Simulation summary

thermal ALD of RhSi on Si-terminated MnP-type RhSi(011) (axes b < a < c) from [RhCl(PF3)2]2, then SiH4, then H2, doses: 10 Pa for 2 s then 100 Pa for 10 s then 100 Pa for 10 s, with 5 s purges / a mean-field microkinetic model on rev-vdW-DF2 (worse than guessing on published processes) (remark: this model missed its lab check; growth from the precursor alone may be false; some by-products' volatility is assumed; saturation is unsure, as dense layers rebuild the surface; self-limited growth, with solid SiP favoured; not yet steady) / net areal density of Rh atoms added per cycle at 300 °C 2.1 atoms/nm² / net areal density of Si atoms added per cycle at 300 °C 2.8 atoms/nm²
thermal ALD of RhAl on Al/Rh-terminated RhAl(110) from Rh(C2H4)2Cp, then AlCl3, then H2, doses: 10 Pa for 2 s then 100 Pa for 10 s then 100 Pa for 10 s, with 5 s purges / a mean-field microkinetic model on r2SCAN+rVV10//rev-vdW-DF2 (worse than guessing on published processes) (remark: this model missed its lab check; the model has no sink for the precursor's carbon, so any that stays limits growth; no growth of RhAl; that may be false, as this functional puts deposition too far uphill; not yet steady) / net areal density of Rh atoms added per cycle at 100 °C 0.075 atoms/nm²